* BPSG oxide with atomic ratios B/Si = 3/14 and P/Si = 2/14 (simulation cell Si28B6P4O75), reaction B-O + H2S → B-SH + H-O of one molecule with one B-O bond, site-averaged over 3 representative bonds: r²SCAN on r²SCAN+rVV10 geometries (remark: the same calculation in r2SCAN+rVV10 missed its lab check on reaction energies; the glass is a bond-switching model; at some sites the attacked bond doesn't fully break) reaction energy (from the free gas and the empty glass, negative if favourable) 1.21 eV
* surface step CH3OH* → CH3* + OH* on Mo (110) precovered by 1.7 C6H5C2H5 per nm², 1.75 nm² cell, PhEt: ethylbenzene: optB88-vdW//rev-vdW-DF2 (remark: not checked against measurements; the search may have missed a lower arrangement of the layer) reaction energy (each species adsorbed separately) -1.88 eV
* bare TiN(100), surface Ti atom (bonded to 5 N, and to N of the adsorbate; 0.3 Å above the adsorbate-free surface's top heavy atom) beside the adsorbed product of the step SiH3* → SiH2* + H* (earlier: SiH3(NiPr2) dissociates at its bond to NiPr2), coverage 0.86 per nm²: RPBE ΔSCF on r²SCAN+rVV10 geometries (remark: its lab check passed, but had no case like this; the product may have lower forms) core-level Ti 2p3/2 binding-energy shift (relative to the substrate's own line) 0.49 eV
* monoclinic HfO2 (space group P21/c), (S_O + H_i) complex, 3-coordinate O site, mean O–Hf bond length 2.08 Å, spin-only moments 0 μB (charge +1) and 1 μB (charge 0): DD-r²SCAN (remark: one charge is never the lowest (negative U); such values missed their lab check) vertical photoionization energy (electron release from charge 0) 1.77 eV
* Tl atom inserted into amorphous Al2O3, total charge +1, sample mean over the set of cells: r2SCAN (remark: a learned potential made the glass) Bader charge of Tl (at the start of migration) 0.72 e, net spin moment (at the start of migration) 0.0 μB, distance from Tl to its nearest atom (at the start of migration) 2.49 Å, strain energy of the glass (at the start of migration) 0.68 eV
* layered hexagonal phase of GaN containing magnesium at 16.7% and hafnium at 16.7% of the cation sites, constrained to stay flat, lattice-matched in plane to wurtzite (0001), biaxially strained by 0%, one SQS supercell (Ga32Mg8Hf8N48): r²SCAN+rVV10 effective coordination number of Ga 3.2, mean bond length of Ga 1.870 Å, effective coordination number of Mg 3.5, mean bond length of Mg 1.992 Å, effective coordination number of Hf 4.1, mean bond length of Hf 2.033 Å
* monoclinic ZrO2 (space group P21/c), Rh on Zr's site, charge +2, spin 3/2, about C1 symmetry, nucleus: O with 1 Rh at 1.91 Å and 2 Zr at 2.11 to 2.19 Å, 1.91 Å from the atom with the most spin, mean of 2 alike: HSE06 (remark: a lower, rearranged state exists) net p spin on the atom (in its PAW sphere) 0.081 electrons
* HF2⁻-induced splitting of SiF3-OSi(OH)3 (SiO2 model cluster) at its Si–O bond under aqueous conditions, 1 explicit waters beyond the reactants, c(etchant) = 1 mol/L, associative: ωB97M-V/C-PCM//B3LYP-D4 (remark: this method missed its lab check; the change with temperature is unreliable; with so few waters the barrier may be far off) log10 of the Eyring rate per bond in s⁻¹ (80 °C, 1 mol/L of etchant) 6.0